DFT results

amorphous HfO₂ with 6.7 OH/nm², band of the bend of OH bonded to two Hf (the 2nd highest in wavenumber of 3 such; one mode per cell) at the reacting site before the step O-H* + SiMe3(NMe2) → O-SiMe3* + HNMe2, 1.2 nm² supercell / rev-vdW-DF2 (remark: such values missed their lab check in r2SCAN+rVV10; one small patch, and a learned potential made the glass) / harmonic wavenumber: 763 cm-1
monoclinic ZrO₂, C-La pair (C_O–La_Zr), charge +3, at a 3-fold site of O, C1 symmetry, local vibrational mode: the 2nd highest of 3, an asymmetric O-C-O stretch / r2SCAN meta-GGA (remark: its lab check passed, but had no case like this; the structure may be metastable in r2SCAN) / harmonic wavenumber: 1206 cm-1 / harmonic wavenumber (¹³C in place of ¹²C at the defect's C): 1176 cm-1
hydroxylated α-cristobalite SiO₂(101) (single silanols, 4.9 OH/nm²), band of the Al-O stretch of O bonded to Al and Hf (mixed with the Hf-O stretch of OH bonded to Hf; one mode per cell) at the reacting site after the step Hf-O-H* + AlMe3 → Hf-O-AlMe2* + CH4 (earlier: HfCl4 binds at O-H and loses Cl as HCl, then H2O replaces the grafted group's Cl with OH, releasing HCl (three times)), 1.6 nm² supercell / DFT (PBEsol) (remark: such values missed their lab check in r2SCAN+rVV10; the product may have lower forms; less sure, as it couples to atoms that were held) / harmonic wavenumber: 637 cm-1
β-Si₃N₄(0001) covered with NH₂ (6.0 nm⁻²) and NH (6.0 nm⁻²), band of the antisymmetric N-H stretch of NH2 bonded to Si (one mode per cell) at the reacting site after the step N-H* + HfCl4 → N-HfCl3* + HCl, 1.5 nm² supercell / r2SCAN+rVV10 (remark: such values missed their lab check in r2SCAN+rVV10; the product may have lower forms) / harmonic wavenumber: 3641 cm-1 / anharmonic wavenumber (Morse estimate): 3484 cm-1 / harmonic wavenumber with D in place of H: 2685 cm-1
amorphous InGaZnO₄ with 6.9 OH/nm², band of the antisymmetric C-H stretch of CH3 bonded to C (4 modes per cell) at the reacting site before the step O-AlMe(OiPr)* + H2O → O-Al(OH)(OiPr)* + CH4 (earlier: AlMe2(OiPr) monomer binds at O-H and loses Me as CH4), 1.2 nm² supercell / DFT (PBEsol) (remark: such values missed their lab check in r2SCAN+rVV10; one small patch, and a learned potential made the glass) / harmonic wavenumber (intensity-weighted mean): 3029 cm-1
bare Rh(111) surface, band of the C-H stretch of CH3 bonded to two Rh (the higher in wavenumber of 2 such; one mode per cell) at the reacting site after the step OMe* → O* + CH3* (earlier: OMe is adsorbed alone), 1.0 nm² supercell / r2SCAN+rVV10 (remark: such values missed their lab check in r2SCAN+rVV10; the product may have lower forms) / harmonic wavenumber: 3002 cm-1 / anharmonic wavenumber (Morse estimate): 2867 cm-1 / harmonic wavenumber with D in place of H: 2175 cm-1
clean Si(001)-2×1, band of the Si-O stretch of OH bonded to Si (mixed with the motion of the slab's own bonds; bend of OH bonded to Si; one mode per cell) at the reacting site after the step H2O(g) → OH* + H* (at the two atoms of one dimer (bare Si and bare Si)), 2.4 nm² cell / r2SCAN+rVV10 (remark: the product may have lower forms) / harmonic wavenumber: 883 cm-1 / harmonic wavenumber with D in place of H: 843 cm-1
bare Ir(111), band of the skeletal bend at N bonded to two C and two Ir (mixed with the rock of CH3 bonded to N; the highest in wavenumber of 3 such; one mode per cell) at the reacting site before the step NMe2* + H* → HNMe2 (earlier: HNMe2 dissociates at a bond to H), 1.0 nm² cell / DFT (PBEsol) (remark: such values missed their lab check in r2SCAN+rVV10) / harmonic wavenumber: 510 cm-1
bare Ru(0001) surface, band of the rock of CH3 bonded to N (mixed with the antisymmetric N-C stretch of CH3 bonded to N; the 3rd highest in wavenumber of 4 such; one mode per cell) at the reacting site after the step Hf(NMe2)4 → Hf(NMe2)3* + NMe2*, 1.0 nm² supercell / rev-vdW-DF2 (remark: such values missed their lab check in r2SCAN+rVV10; the product may have lower forms) / harmonic wavenumber: 1004 cm-1
hydroxylated α-Al2O3(0001), with 15.3 bridging OH per nm², band of the symmetric Si-C stretch of CH3 bonded to Si (one mode per cell) at the reacting site after the step O-H* + O-SiMe2(NMe2)* → (O)2SiMe2* + HNMe2 (earlier: SiMe2(NMe2)2 binds at O-H and loses NMe2 as HNMe2), 1.4 nm² cell / rev-vdW-DF2 (remark: such values missed their lab check in r2SCAN+rVV10; the product may have lower forms) / harmonic wavenumber: 688 cm-1
diamond-cubic Ge, Al-P pair (Al_Ge–P_Ge), at the measured lattice, charge 0, C3v symmetry, local vibrational mode: the 2nd highest of 3, 2-fold degenerate / RPBE / harmonic wavenumber (64-site cell, one k-point): 375 cm-1
cubic Y₂O₃ (No. 206), N-Si pair (N_O–Si_Y), charge +2, C1 symmetry, local vibrational mode: the 2nd highest of 5 / r2SCAN meta-GGA (remark: its lab check passed, but had no case like this) / harmonic wavenumber: 815 cm-1 / harmonic wavenumber (³⁰Si in place of ²⁸Si at the defect's Si): 804 cm-1 / harmonic wavenumber (¹⁵N in place of ¹⁴N at the defect's N): 813 cm-1 / harmonic wavenumber (¹⁸O in place of ¹⁶O at an O 1.67 Å from the defect's Si): 800 cm-1
zinc-blende Si₀.₅Ge₀.₅ (No. 216), Ga-O pair (Ga_Si–Oᵢ), an ordered alloy, charge -1, Cs symmetry, local vibrational mode: the highest of 3, mainly a stretch of Si-O / PBEsol at r2SCAN's lattice / harmonic wavenumber (64-site cell, one k-point): 955 cm-1